Simulation summary

compound	case	theory	remark	O vacancy filling energy relative to ½F2 (q = 0 empty, q = +1 filled, EF at the CBM, negative if exothermic) [eV]	O vacancy filling energy relative to ½F2 (q = +2 empty, q = +1 filled, EF at the CBM, negative if exothermic) [eV]
one F atom replacing one O atom in a-InGaZnO4 at a reduced density of 5.24 g/cm³	on a threefold-coordinated O site with Ga (1.80, 1.87 Å) and Zn (1.95 Å) neighbors in the pristine host	HSE06 (relaxed in HSE06)	a learned potential made the glass; not checked against measurements; one site in one model	-4.05	-3.99